DFT results

| Formula | Space group | Case | Functional | Remark | Result |
|---|---|---|---|---|---|
| TaVNb2S8 | - | sheet, +1.2% biaxial strain in its plane | DFT-PBE | - | mean nearest-neighbor separation 2.446 angstrom; vertical distance between the top and bottom atoms 3.059 angstrom; minimum distance from S to its nearest neighbors 2.419 angstrom; longest S–neighbour distance in the first coordination sphere 2.493 angstrom |
| In2Sb2S3Te3 | Cm | on the lattice of Bi2Sb2S3Te3 | DFT-PBEsol | - | mean nearest-neighbor separation 2.737 angstrom; In-site bond length averaged over the 6 nearest neighbours 2.918 angstrom |
| rhombohedral GaAlN2 | R-3m | +2% biaxial strain in the (0001) plane, other dimensions held | DFT-PBEsol | - | mean nearest-neighbor separation 2.083 angstrom; minimum distance from N to its nearest neighbors 2.069 angstrom; longest N–neighbour distance in the first coordination sphere 2.125 angstrom |
| monoclinic HfZr2TiO8 | Pm | +1.2% shear strain between [010] and [100] | DFT-PBE | - | mean nearest-neighbor separation 2.055 angstrom; minimum distance from Ti to its nearest neighbors 1.945 angstrom |
| monoclinic Ti3Ni3Al2 | Pm | +2% biaxial strain in the (001) plane, other dimensions held | DFT-PBEsol | - | mean nearest-neighbor separation 2.541 angstrom; minimum distance from Al to its nearest neighbors 2.514 angstrom; longest Al–neighbour distance in the first coordination sphere 3.088 angstrom |
| BaHfGe2Cl | Cc | +2.4% uniaxial strain along [100], other dimensions held | DFT (r2SCAN) | - | mean nearest-neighbor separation 2.713 angstrom; minimum distance from Cl to its nearest neighbors 2.638 angstrom; longest Cl–neighbour distance in the first coordination sphere 2.655 angstrom |
| Sc2Ge2Se5 | - | sheet, +1% biaxial strain in its plane | DFT (LDA) | - | mean nearest-neighbor separation 2.675 angstrom; vertical distance between the top and bottom atoms 12.45 angstrom; minimum distance from Se to its nearest neighbors 2.575 angstrom; longest Se–neighbour distance in the first coordination sphere 2.829 angstrom |
| trigonal HfTa3C2O2 | P3m1 | on the lattice of HfTa3C2N2 | DFT-PBE | - | mean nearest-neighbor separation 2.246 angstrom; O-site bond length averaged over the 6 nearest neighbours 2.316 angstrom |
| tetragonal Cu2CdWO4 | I4mm | at 16 GPa | DFT-PBEsol | doubtful | mean nearest-neighbor separation 1.981 angstrom |
| orthorhombic Na2Bi2S3Se | Imm2 | -3.6% uniaxial strain along [010], other dimensions held | DFT-PBE | - | mean nearest-neighbor separation 2.798 angstrom; minimum distance from Na to its nearest neighbors 2.795 angstrom; longest Na–neighbour distance in the first coordination sphere 3.198 angstrom |
| SnMoS2Se2 | P3m1 | +1.6% biaxial strain in the (0001) plane, other dimensions held | PBE+D3(BJ) | - | mean nearest-neighbor separation 2.569 angstrom; minimum distance from Sn to its nearest neighbors 2.587 angstrom; longest Sn–neighbour distance in the first coordination sphere 2.693 angstrom |
| tetragonal SnSi7 | P-4m2 | on the lattice of GeSi7 | DFT-PBEsol | - | mean nearest-neighbor separation 2.347 angstrom; Sn-site bond length averaged over the 4 nearest neighbours 2.494 angstrom |